Calculations on BiGaCl<sub>6</sub> (P312, #149) with MN12-SX yield a calculated direct gap E<sub>g</sub>,dir of 4.713 eV.